Calculated properties

ZnBAsO₅ [P3₁21] was studied in HSE12s, where its calculated band gap equals 4.23 eV.
Within AM05, RuHfGe [Pnma] (+1% equibiaxial strain in (100)) is found to have a volume of 16.3 A^3/atom.
Within PET-MAD-S 1.6 (machine-learned potential), BiCoY₆Sb [P-6] (+1% equibiaxial strain in (10-10)) is found to have a volume of 27.5 A^3/atom.
Ti2TaV3C4 [P-3m1] (at 16 GPa) was studied in HSE06, where its DOS within ~0.2 eV of EF equals 0.292 states/eV per atom, its spin polarization near the Fermi level equals 12.11 % and its largest single-site spin moment (m_max) equals 0.871 Bohr magnetons.
Within PET-OMat-S (machine-learned potential), CuInSTe [R3m] is found to have a lowest zone-center optical phonon frequency (negative if imaginary) of 33.21 cm-1.
Experiment gives MoSe2 (P63/mmc) an electron mass of 0.8 m_e (monolayer). Within r2SCAN+D3(BJ), 3R-molybdenum diselenide (ε_[0001] = -1%, uniaxial) is found to have a CBM effective mass of 0.61 mₑ.
Within N12, TiZr₃Se [Pm-3m] is found to have a DOS within ~0.2 eV of EF of 1.038 states/eV per atom.
Sc2OsCu [P4/mmm] was studied in LDA, where its volume equals 16.0 A^3/atom.